First-principles data

Q: What does r2SCAN give for the 12 O atoms (those within 4 Å of the defect) at interstitial H (charge -1; as H on metal; nearest metals Ga at 1.6 Å, Zn at 2.0 Å, Ga at 2.8 Å, In at 3.0 Å and Ga at 3.3 Å) in amorphous InGaZnO4 (remark: not checked against measurements; a learned potential made the glass; usually not the lowest form at this charge; includes a lasting rearrangement of the glass; without the cell's charged background, about 0.2 eV higher per unit of positive charge)?
A: The average initial-state O 1s BE shift vs. the same atoms in the defect-free cell is 0.08 eV.

Task: estimate the rev-vdW-DF2 result for Si in place of one Mo atom 2.4 Å below the Si-terminated hexagonal MoSi2(10-11) surface.
Answer: vertical position of Si above the clean surface's outermost atoms -2.56 angstrom, distance of Si from the ideal lattice position 0.45 angstrom, distance of the silicon atom from the nearest neighboring silicon atom 2.45 angstrom, Si–Mo nearest-neighbour distance 2.80 angstrom, net Bader charge of Si -0.06 e and maximum host-atom displacement 0.48 angstrom

Task: estimate the PBEsol result for Pd_3 on bare β-Mo₂N-type tetragonal W₂N(001) (lowest-energy flat-lying configuration) (remark: the surface is metastable, as it has a lower form).
Answer: shortest Pd-Pd distance in the cluster 2.73 angstrom, d_min to surface N 2.15 angstrom, total Bader charge of the cluster -1.21 e, cluster-projected net spin moment, Hirshfeld scheme 0.0 μB and adhesion energy relative to the free cluster frozen in its supported geometry (positive = bound) 10.92 eV

Task: estimate the scalar-relativistic r2SCAN result for the Tc–Cs pair (neutral atoms, isolated) (best candidate found for the electronic ground state).
Answer: highest occupied molecular orbital energy at a separation of 0.8 Å -4.68 eV, highest occupied molecular orbital energy at a separation of 0.9 Å -4.36 eV, highest occupied molecular orbital energy at a separation of 1 Å -4.63 eV, highest occupied molecular orbital energy at a separation of 1.1 Å -5.37 eV, highest occupied molecular orbital energy at a separation of 1.2 Å -4.99 eV and highest occupied molecular orbital energy at a separation of 1.3 Å -5.28 eV

Task: estimate the r2SCAN+rVV10 result for TiO₂ rutile with mixed substitutional and interstitial Mg doping (1 Ti-site Mg and 1 Mg_i per 8 f.u.) (most favorable arrangement found, P1 symmetry, no external stress) (remark: not checked against measurements).
Answer: calculated bandgap energy 3.01 eV

Q: What does unimolecular rate theory on ωB97M-V//PBE0-D3(BJ) give for gaseous Ni(tmeda)Cl2 (10 Pa in 100 Pa of N2, tmeda: tetramethylethylenediamine) (remark: this method missed its lab check on main-group rates; unsure, as CCSD(T) disagrees)?
A: The log10(k_max / s⁻¹) for total one-step unimolecular decomposition at 100 °C, with k_max an upper bound is -13.3, the log10(k_max / s⁻¹) for total one-step unimolecular decomposition at 200 °C, with k_max an upper bound is -6.5, the log10(k_max / s⁻¹) for total one-step unimolecular decomposition at 300 °C, with k_max an upper bound is -2.2, the log10(k_max / s⁻¹) for total one-step unimolecular decomposition at 400 °C, with k_max an upper bound is 0.9 and the temperature at which the upper bound on the total single-step unimolecular decomposition rate constant reaches 0.01 s⁻¹ is 305 °C.

Q: What does ωB97X-D3(BJ) give for gaseous F3NO (name: trifluoramine oxide)?
A: The charge on the N atom from Hirshfeld population analysis (HPA) is 0.31 e, the charge on the O atom from Hirshfeld population analysis (HPA) is -0.14 e and the Hirshfeld atomic charge of each F is -0.06 e.

Task: estimate the RPBE at r2SCAN's lattice result for a vacancy of Si next to interstitial O in beta-Si3N4 (P63/m) (charge -3, Cs symmetry, atom: the defect's O, with 1 N as neighbours) (remark: the defect has a further local mode, which wasn't calculated).
Answer: largest wavenumber from the one-atom partial Hessian (rest of the lattice frozen) 764 cm^-1

Task: estimate the rev-vdW-DF2 result for BH₂F* → BHF* + H* on Mo(111) (remark: this method missed its lab check).
Answer: forward activation barrier from the adsorbed reactant 0.24 eV and transition-state energy referenced to the vapor-phase reactant -1.72 eV

Q: What does r2SCAN+rVV10 give for the reaction Si-C + H2 → Si-H + H-C of one molecule with one Si-C bond in amorphous SiBCN (hydrogen content 8 at.%, cell composition Si₂₈B₂₄N₅₄C₈H₁₀) (at one 1.77 Å bond picked for a low transition state and for a low product, with the attacked Si bonded to 2 N and 1 C, and the leaving C to 1 B and 2 Si at angles of 110° and 117° to the bond, in the product) (remark: the glass is a bond-switching model; other bonds change too; the attacked bond doesn't fully break)?
A: The separation between the Si under attack and the departing C is 1.90 angstrom, the distance between the attacked Si and the attacking H of the molecule is 1.48 angstrom, the distance between the molecule's attacking and transferred hydrogen atoms is 2.69 angstrom and the distance between the leaving-group carbon and the transferring hydrogen is 1.11 angstrom.

Q: What does PBEsol give for a carbon substitutional on oxygen in monoclinic HfO₂ (O site with CN = 3, net defect charge -2 e)?
A: The C self-force constant along the softest principal axis is 5.7 eV/Å², the C self-force constant in the principal direction of intermediate stiffness is 19.5 eV/Å² and the C self-force constant along the stiffest principal axis is 37.6 eV/Å².

Q: What does r2SCAN+rVV10 give for (1-ethyl-1,4-cyclohexadiene)(ethylbenzene)ruthenium adsorbed on a full inhibitor layer of bis(dimethylamino)dimethylsilane (bound by SiMe2(NMe2)2 + H* → SiC4H12N* + C2H7N; 2.1 per nm²), less one molecule per cell, on OH-terminated amorphous SiO₂ (4.1 OH nm⁻²) (supercell area of 1.45 nm²) (remark: not checked against measurements; one patch of a glass that a learned potential made; the reference layer relaxed to a lower form; the slab has a lower form)?
A: The molecular adsorption energy (negative if bound) is -1.04 eV.

Task: estimate the rev-vdW-DF2//r2SCAN+rVV10 result for the reaction In(CH3)3(g) + H* → In(CH3)2* + CH4(g) (exchange with a surface group; the molecule's C atom bonds to the surface group's H atom, and the rest of the molecule stays on the surface) at a surface P atom on H-terminated InP(001)-(2×2) (one hydrogen atom per dimer, 1.39 nm² surface cell) (remark: not checked against measurements).
Answer: adsorption energy before reaction (negative if bound) -0.84 eV, reaction energy from separated reactants to separated products -1.63 eV and E_rxn with the gaseous product still adsorbed, relative to the separated reactants -1.25 eV

Q: What does binary-encounter-Bethe (BEB) theory on Hartree-Fock orbitals with an ωB97M-V threshold give for gaseous SiF4(thf) (name: tetrafluoro(tetrahydrofuran)silicon) (remark: not checked against measurements)?
A: The maximum total ionisation cross section by electron impact is 16.0 Å² and the electron energy at the ionization cross section maximum is 98 eV.

Task: estimate the HSE06 on r2SCAN geometries (VASP) result for Pb_Si at the (111) intrinsic stacking fault in SiC (F4̄3m) (net charge 0 e) (remark: not checked against measurements).
Answer: segregation energy at the site closest to the fault plane (negative = bound) -0.012 eV and E_seg at the most stable site near the fault, negative for binding -0.042 eV

Task: estimate the rev-vdW-DF2 result for Cl adlayer on the Si-terminated Mo₅Si₃(110) surface (A = 1.01 nm²) (remark: not checked against measurements).
Answer: integral formation energy per adsorbate at 1.0 nm⁻², referred to gaseous Cl₂ -2.47 eV, integral formation energy per adsorbate at 2.0 nm⁻², referred to gaseous Cl₂ -2.45 eV, integral formation energy per adsorbate at 3.0 nm⁻², referred to gaseous Cl₂ -2.42 eV, integral formation energy per adsorbate at 5.0 nm⁻², referred to gaseous Cl₂ -2.23 eV, integral formation energy per adsorbate at 6.0 nm⁻², referred to gaseous Cl₂ -2.17 eV and integral formation energy per adsorbate at 7.0 nm⁻², referred to gaseous Cl₂ -2.08 eV